trigonal InB3P2As2 (#156) by r²SCAN => softest optical mode frequency at q = 0 (negative if unstable) 33.91 cm⁻¹